Computed values

[r2SCAN with HSE06 band edges] Er2HfS5 (space group Pnma), interstitial Hf (remark: further charges may be stable): unpaired electrons (charge +4) = 0.00, unpaired electrons (charge +3) = 1, unpaired electrons (charge +1) = 1
[r2SCAN+rVV10 with HSE06 band edges] WOBr4 (space group I4), N incorporated on the O sublattice (remark: further charges may be stable): unpaired electrons (charge 0) = 1, unpaired electrons (charge -1) = 0.00
[r2SCAN+rVV10 with HSE06 band edges] wurtzite InSb, In vacancy defect (remark: further charges may be stable): unpaired electrons (charge +1) = 0.00, unpaired electrons (charge -2) = 1
[r2SCAN with HSE06 band edges] filled skutterudite CeFe4P12, Se incorporated on the P sublattice: unpaired electrons (charge +1) = 0.00, unpaired electrons (charge 0) = 1
[r2SCAN+rVV10 with HSE06 band edges] ThNBr (space group P4/nmm), interstitial Th: unpaired electrons (charge +4) = 0.00, unpaired electrons (charge +3) = 1, unpaired electrons (charge +1) = 3, unpaired electrons (charge 0) = 2, unpaired electrons (charge -1) = 1, unpaired electrons (charge -2) = 0.00
[r2SCAN with HSE06 band edges] ekanite (Ca2ThSi8O20), Al incorporated on the Si sublattice: unpaired electrons (charge 0) = 1, unpaired electrons (charge -1) = 0.00
[r2SCAN with HSE06 band edges] SrZnF4 (space group I4_1/a), O incorporated on the F sublattice: unpaired electrons (charge +2) = 1, unpaired electrons (charge +1) = 2, unpaired electrons (charge 0) = 1, unpaired electrons (charge -1) = 0.00
[r2SCAN+rVV10 with HSE06 band edges] orthorhombic SiSe2 (space group Ibam), Br incorporated on the Se sublattice: unpaired electrons (charge +1) = 0.00, unpaired electrons (charge 0) = 1, unpaired electrons (charge -1) = 0.00